compound  space group  functional  cell parameter a [Å]  cell length c [Å]  D$_{calc}$ [g/cm³]  mean nearest-neighbor separation [Å]
In$_2$Ge$_3$S$_3$Te$_3$  R3m  r²SCAN+rVV10  3.987  60.08  5.580  2.693